Compound	Space group	System	Method	Remark	Result
rutile germanium(IV) oxide	P42/mnm	N_O–N_O complex, charge state +1, total spin 1/2, approximate point group C1	HSE	this charge is never the stable one	net spin magnetization summed over all Ge sites 0.04 electrons; net spin magnetization summed over all N sites 0.81 electrons; net spin magnetization summed over all O sites 0.15 electrons
diamond-cubic germanium	-	point defect Mn_i, q = +2, S = 5/2, near-Td symmetry, experimental lattice parameters	HSE	-	net spin magnetization summed over all Ge sites 0.62 electrons; net spin magnetization summed over all Mn sites 4.38 electrons
monoclinic zirconium(IV) oxide	P21/c	Ge_Zr–V_O complex, -1 charge state, spin-1/2, at the O site with 3 Zr neighbors at an average distance of 2.09 Å, near-C1 symmetry	r²SCAN on HSE06 geometries	-	net spin magnetization summed over all Ge sites 0.44 electrons; net spin magnetization summed over all O sites 0.27 electrons; net spin magnetization summed over all Zr sites 0.29 electrons
hexagonal lanthanum sesquioxide	-	Ge_La–V_O complex, q = 0, S = 1/2, 4-fold coordinated O site with a mean La–O distance of 2.39 Å, approximate Cs symmetry	r²SCAN on HSE06 geometries	this charge is never the stable one	net spin magnetization summed over all Ge sites 0.51 electrons; net spin magnetization summed over all La sites 0.20 electrons; net spin magnetization summed over all O sites 0.28 electrons